DFT results

At the r2SCAN+U level, Mn₂ScO₄ (#74) shows a ratio of bulk modulus to shear modulus of 3.19, a longitudinal speed of sound of 6.88 km s⁻¹, a transverse wave speed cT of 3.23 km s⁻¹, a Debye velocity of 3.64 km s⁻¹, a Debye temperature θD of 476 K and a minimal lattice thermal conductivity (k_min) of 1.4 W m-1 K-1.
According to DFT-r2SCAN, the 193Ir Mössbauer spectrum of SrIr₂Al₃ (#63) has a δ(Ir) relative to metallic Ir of 0.36 mm/s.
At the DFT-HSE06 level, Sr₂MnCrN₄ (#59) shows a computed band-gap energy of 1.54 eV.
According to DFT-r2SCAN, CaPdAu₄ (#216) has an electric field gradient Vzz at Ca of 0.00 ×10²¹ V/m² and an electric field gradient Vzz at Pd of 0.00 ×10²¹ V/m².
At the r2SCAN+rVV10 level, CsKEu2Sb2 (P4mm) shows an enthalpy of formation of -0.92 eV atom⁻¹.
According to DFT-r2SCAN, Ca₄Cu₂Al₃ (#12) has a C46 of -9.7 GPa.
According to DFT-r2SCAN, La₂CuScSe₅ (#36) has an electric field gradient Vzz at Cu of 3.55 ×10²¹ V/m², a (Vxx − Vyy)/Vzz at the Cu site of 0.19, a magnitude of the Cu quadrupole coupling constant of 18.9 MHz, a highest pure quadrupole resonance frequency of copper of 9.49 MHz, an electric field gradient Vzz at Sc of -2.31 ×10²¹ V/m² and a (Vxx − Vyy)/Vzz at the Sc site of 0.45.
At the r2SCAN+rVV10 level, Ba2Sc2Sb2P (I4/mmm) shows an ε2^inter(3 eV) of 12 and an ε2^inter(5 eV) of 8.5.
At the r2SCAN+rVV10 level, C₇H₁₇NO₂Si (#4) shows an energy above hull (E_hull) of 185 meV per atom, a cohesive energy of 4.25 eV atom⁻¹ and a density of 1.23 g/cc.
At the DFT-r2SCAN level, Pt₆CuSb (#123) shows a magnitude of the Sb quadrupole coupling constant of 50.6 MHz and a highest pure quadrupole resonance frequency of antimony of 15.2 MHz.
According to DFT-r2SCAN, KLiHfF₆ (#163) has an electron effective mass of 0.73 m_0.
According to r2SCAN+U, Cu₆TaO₈ (#22) has a saturation magnetisation μ_0M_s of 0.062 T and an electron spin polarisation at εF of -36 %.